{"compound": "Al2C", "space_group": "P-3m1", "method": "r2SCAN", "remark": "metallic, and in good metals electrons carry most of the heat", "electronic thermal conductivity by Wiedemann Franz at 300 K (PBEsol) [W/(m K)]": 58, "bulk over shear modulus": 1.33, "longitudinal sound speed [km/s]": 9.52, "transverse sound speed [km/s]": 5.84, "mean sound speed [km/s]": 6.45, "Debye temperature [K]": 833, "minimum lattice thermal conductivity [W/(m K)]": 2.2}
{"compound": "ZrSiTe", "space_group": "P4/nmm", "method": "r²SCAN+rVV10", "remark": "metallic, and in good metals electrons carry most of the heat", "electronic thermal conductivity by Wiedemann Franz at 300 K (r2SCAN) [W/(m K)]": 38, "bulk over shear modulus": 1.21, "longitudinal sound speed [km/s]": 4.24, "transverse sound speed [km/s]": 2.66, "mean sound speed [km/s]": 2.93, "Debye temperature [K]": 310, "minimum lattice thermal conductivity [W/(m K)]": 0.67}
{"compound": "Sc₃NiGa₃Si₂", "space_group": "P-62m", "method": "r2SCAN", "remark": "metallic, and in good metals electrons carry most of the heat", "electronic thermal conductivity by Wiedemann Franz at 300 K [W/(m K)]": 23, "bulk over shear modulus": 1.60, "longitudinal sound speed [km/s]": 6.20, "transverse sound speed [km/s]": 3.62, "mean sound speed [km/s]": 4.02, "Debye temperature [K]": 472, "minimum lattice thermal conductivity [W/(m K)]": 1.2}
{"compound": "SrLaAgGe", "space_group": "F-43m", "method": "r2SCAN", "remark": "metallic, and in good metals electrons carry most of the heat", "electronic thermal conductivity by Wiedemann Franz at 300 K [W/(m K)]": 26, "bulk over shear modulus": 1.93, "longitudinal sound speed [km/s]": 3.74, "transverse sound speed [km/s]": 2.07, "mean sound speed [km/s]": 2.31, "Debye temperature [K]": 227, "minimum lattice thermal conductivity [W/(m K)]": 0.48}
{"compound": "CaLaPdZn", "space_group": "Amm2", "method": "r2SCAN", "remark": "metallic, and in good metals electrons carry most of the heat", "electronic thermal conductivity by Wiedemann Franz at 300 K [W/(m K)]": 11, "bulk over shear modulus": 3.53, "longitudinal sound speed [km/s]": 3.43, "transverse sound speed [km/s]": 1.56, "mean sound speed [km/s]": 1.76, "Debye temperature [K]": 177, "minimum lattice thermal conductivity [W/(m K)]": 0.42}
{"compound": "Ni₃Ga₂Al", "space_group": "P-3m1", "method": "r2SCAN", "remark": "metallic, and in good metals electrons carry most of the heat", "electronic thermal conductivity by Wiedemann Franz at 300 K [W/(m K)]": 86, "bulk over shear modulus": 2.92, "longitudinal sound speed [km/s]": 5.68, "transverse sound speed [km/s]": 2.75, "mean sound speed [km/s]": 3.10, "Debye temperature [K]": 404, "minimum lattice thermal conductivity [W/(m K)]": 1.2}
{"compound": "Ti2TaSn", "space_group": "P4/mmm", "method": "r2SCAN", "remark": "metallic, and in good metals electrons carry most of the heat", "electronic thermal conductivity by Wiedemann Franz at 300 K [W/(m K)]": 25, "bulk over shear modulus": 2.13, "longitudinal sound speed [km/s]": 4.99, "transverse sound speed [km/s]": 2.68, "mean sound speed [km/s]": 3.00, "Debye temperature [K]": 340, "minimum lattice thermal conductivity [W/(m K)]": 0.84}
{"compound": "Ir₂Si", "space_group": "Fm-3m", "method": "r2SCAN", "remark": "metallic, and in good metals electrons carry most of the heat", "electronic thermal conductivity by Wiedemann Franz at 300 K (PBEsol) [W/(m K)]": 100, "bulk over shear modulus": 3.85, "longitudinal sound speed [km/s]": 4.90, "transverse sound speed [km/s]": 2.15, "mean sound speed [km/s]": 2.43, "Debye temperature [K]": 295, "minimum lattice thermal conductivity [W/(m K)]": 0.85}
{"compound": "NbIr3", "space_group": "Pm-3m", "method": "r2SCAN", "remark": "metallic, and in good metals electrons carry most of the heat", "electronic thermal conductivity by Wiedemann Franz at 300 K [W/(m K)]": 94, "bulk over shear modulus": 1.52, "longitudinal sound speed [km/s]": 5.82, "transverse sound speed [km/s]": 3.45, "mean sound speed [km/s]": 3.82, "Debye temperature [K]": 463, "minimum lattice thermal conductivity [W/(m K)]": 1.2}
{"compound": "YIrAl₅", "space_group": "P4/mmm", "method": "r2SCAN", "remark": "metallic, and in good metals electrons carry most of the heat", "electronic thermal conductivity by Wiedemann Franz at 300 K [W/(m K)]": 59, "bulk over shear modulus": 1.41, "longitudinal sound speed [km/s]": 6.17, "transverse sound speed [km/s]": 3.73, "mean sound speed [km/s]": 4.12, "Debye temperature [K]": 467, "minimum lattice thermal conductivity [W/(m K)]": 1.1}
{"compound": "NbFeP", "space_group": "Pnma", "method": "r2SCAN", "remark": "metallic, and in good metals electrons carry most of the heat", "electronic thermal conductivity by Wiedemann Franz at 300 K [W/(m K)]": 15, "bulk over shear modulus": 1.77, "longitudinal sound speed [km/s]": 7.67, "transverse sound speed [km/s]": 4.36, "mean sound speed [km/s]": 4.85, "Debye temperature [K]": 621, "minimum lattice thermal conductivity [W/(m K)]": 1.7}
{"compound": "MgHfNiZn", "space_group": "F-43m", "method": "r2SCAN", "remark": "metallic, and in good metals electrons carry most of the heat", "electronic thermal conductivity by Wiedemann Franz at 300 K [W/(m K)]": 27, "bulk over shear modulus": 2.13, "longitudinal sound speed [km/s]": 4.67, "transverse sound speed [km/s]": 2.51, "mean sound speed [km/s]": 2.80, "Debye temperature [K]": 333, "minimum lattice thermal conductivity [W/(m K)]": 0.86}
{"compound": "NbSiSb", "space_group": "P4/nmm", "method": "r2SCAN", "remark": "metallic, and in good metals electrons carry most of the heat", "electronic thermal conductivity by Wiedemann Franz at 300 K [W/(m K)]": 38, "longitudinal sound speed [km/s]": 6.22, "transverse sound speed [km/s]": 3.81, "mean sound speed [km/s]": 4.20, "Debye temperature [K]": 475, "minimum lattice thermal conductivity [W/(m K)]": 1.1}
{"compound": "SrNi₂Al₉", "space_group": "P6/mmm", "method": "r2SCAN", "remark": "metallic, and in good metals electrons carry most of the heat", "electronic thermal conductivity by Wiedemann Franz at 300 K [W/(m K)]": 36, "bulk over shear modulus": 1.60, "longitudinal sound speed [km/s]": 6.75, "transverse sound speed [km/s]": 3.94, "mean sound speed [km/s]": 4.37, "Debye temperature [K]": 501, "minimum lattice thermal conductivity [W/(m K)]": 1.2}
{"compound": "HfSi", "space_group": "Cmcm", "method": "r2SCAN", "remark": "metallic, and in good metals electrons carry most of the heat", "electronic thermal conductivity by Wiedemann Franz at 300 K [W/(m K)]": 61, "bulk over shear modulus": 1.58, "longitudinal sound speed [km/s]": 5.40, "transverse sound speed [km/s]": 3.17, "mean sound speed [km/s]": 3.51, "Debye temperature [K]": 408, "minimum lattice thermal conductivity [W/(m K)]": 0.99}
{"compound": "CaLaPt₂", "space_group": "Amm2", "method": "r2SCAN", "remark": "metallic, and in good metals electrons carry most of the heat", "electronic thermal conductivity by Wiedemann Franz at 300 K [W/(m K)]": 38, "bulk over shear modulus": 2.73, "longitudinal sound speed [km/s]": 3.48, "transverse sound speed [km/s]": 1.73, "mean sound speed [km/s]": 1.94, "Debye temperature [K]": 200, "minimum lattice thermal conductivity [W/(m K)]": 0.46}